At the r2SCAN+rVV10 level, the removal of one surface atom as TaCl5(g) on initially bare cubic TaN(100), after adsorbing 10.4 Cl per nm² (0.77 nm² cell) (remark: not checked against measurements; a rebuilt layer, which a real surface needn't reach; an upper bound; r2SCAN+rVV10's magnetism here may be an artefact; the slab may be too thin; the starting surface has a lower form) shows a ΔE_removal at the most favorable site found, with any ligands drawn from the surface of 3.68 eV.
According to rev-vdW-DF2//r2SCAN+rVV10, the removal of one surface atom as Ni(g) on surface formed by adsorbing 7.1 Br per nm² on clean NiSi(010) (Miller indices in the Pnma cell whose shortest axis is b) (simulation cell with a 1.13 nm² cross-section parallel to the surface) (remark: not checked against measurements; a rebuilt layer, which a real surface needn't reach; an upper bound; the starting surface has a lower form) has a ΔE_removal at the most favorable site found, with any ligands drawn from the surface of 5.64 eV.
At the r2SCAN+rVV10 level, the removal of one surface atom as TiBr4(g) on anatase TiO2(101), initially without adsorbates, modified by swapping 3.4 O per square nanometre for 2 Br apiece (simulation cell with a 1.16 nm² cross-section parallel to the surface) (remark: not checked against measurements; an upper bound) shows a ΔE_removal at the most favorable site found, with any ligands drawn from the surface of 2.76 eV.
At the r2SCAN+rVV10 level, the removal of one surface atom as AlH3(g) on bare Al(110) following hydrogen adsorption, 26.7 × 10¹⁴ cm⁻² H added (simulation cell with a 0.90 nm² cross-section parallel to the surface) (remark: not checked against measurements; a rebuilt layer, which a real surface needn't reach; an upper bound) shows a ΔE_removal at the most favorable site found, with any ligands drawn from the surface of 2.11 eV.
According to r2SCAN+rVV10, the removal of one surface atom as Ni(g) on initially bare NiAl(110), after adsorbing 17.3 N per nm² (0.92 nm² cell) (remark: not checked against measurements; a rebuilt layer, which a real surface needn't reach; an upper bound) has a ΔE_removal at the most favorable site found, with any ligands drawn from the surface of 4.67 eV.
According to rev-vdW-DF2//r2SCAN+rVV10, the removal of one surface atom as H2O(g) on hydroxylated monoclinic HfO2(-111) (2.3 terminal + 2.3 bridging OH nm⁻²) after adsorbing 1.5 HCl nm⁻² (simulation cell with a 1.31 nm² cross-section parallel to the surface) (remark: not checked against measurements; an upper bound) has a ΔE_removal at the most favorable site found, with any ligands drawn from the surface of 1.23 eV.
At the r2SCAN+rVV10 level, the removal of one surface atom as H2O(g) on hydroxylated α-Al2O3(0001) (15.3 nm⁻² bridging OH) with 0.7 nm⁻² adsorbed HCl (simulation cell with a 1.37 nm² cross-section parallel to the surface) (remark: not checked against measurements; an upper bound) shows a ΔE_removal at the most favorable site found, with any ligands drawn from the surface of 1.40 eV.
According to RPBE//r2SCAN+rVV10, the removal of one surface atom as H2O(g) on HCl/In2O3(111) (bixbyite phase, coverage 1.7 nm⁻², clean starting surface) (simulation cell with a 1.78 nm² cross-section parallel to the surface) (remark: not checked against measurements; an upper bound) has a ΔE_removal at the most favorable site found, with any ligands drawn from the surface of 1.83 eV.